Computed values

Calculations on Al2PtSe4 in P-3m1 with rev-vdW-DF2 yield a calculated band gap of 0.00 eV.
Calculations on Ti8N7 in C2/m with r2SCAN yield a calculated band gap of 0.00 eV.
Calculations on Sn3Be2Se3S3Br4 in P2/m with HSE06 yield a calculated band gap of 1.58 eV.
With r2SCAN, we obtain for LiRhSiO4 in Pnma a calculated band gap of 1.60 eV.
Calculations on Ca3Li4Si2N6 in C2/m with HSE06 yield a calculated band gap of 3.52 eV.
Calculations on SnAu5PtRb6Sb3 in Pm with r²SCAN+rVV10 yield a calculated band gap of 0.35 eV.
With r2SCAN, we obtain for Cs2Ge4O9 (cesium tetragermanate) in P63/m a calculated band gap of 3.42 eV.
With HSEsol, we obtain for Al2CdP4H4 in I-4 a calculated band gap of 3.23 eV.
Calculations on Na8HgTe4 in P4/mmm with G0W0 with spin-orbit coupling yield a calculated band gap of 2.09 eV.
With HSEsol, we obtain for InCd3Mg5Se9 in P1 a calculated band gap of 0.86 eV.
Calculations on Hf2MgN2 in P-3m1 with r2SCAN yield a calculated band gap of 0.00 eV.
Calculations on Ho3PON4 in I4/mcm with HSE06 (remark: 4f levels left out) yield a calculated band gap of 2.73 eV.